When Th$_2$Pd$_2$In [P4/mbm, no. 127] is calculated with r2SCAN meta-GGA, the volume is 24 Å³ per atom.
We ran HSE06 hybrid DFT on ZnO [P6$_3$mc, no. 186] and found that its computed minimum direct band gap is 2.46 eV. Experiment gives ZnO (wurtzite, P63mc) a band gap of 3.37 eV (bulk).
We ran r2SCAN meta-GGA on IrCu$_7$ [Fm$\bar{3}$m, no. 225] and found that its computed energy band gap is 0.0 eV.
We ran r2SCAN+rVV10 on TlCuHfS3 [Cmcm] and found that its formation energy per atom is -1.2 eV per atom.
We ran the study of a defect (r2SCAN+rVV10, against HSE06's band edges) on an interstitial hydrogen atom in Li$_2$PdF$_4$ [P2$_1$/c, no. 14] and found that its E$_f$(defect) at E$_F$ = (E$_V$ + E$_C$)/2 for the most favorable chemical potentials is 2.02 eV.
When GaSb, doped with 10^19 cm⁻³ Zn, grown at 700 °C with anion share 1 is calculated with HSE (33% exact exchange) defect energies in mass action, the log10 p (cm^-3) is 19.00 and the chemical-potential supersaturation is -0.783 eV.
When La2OsSiAs [P4/nmm] is calculated with r2SCAN meta-GGA, the net spin moment is 0.1 Bohr magnetons per atom.
When SrMo$_2$N$_3$ (20$\bar{1}$) [C2/m, no. 12] is calculated with r2SCAN+rVV10, the workfunction is 2.1 eV.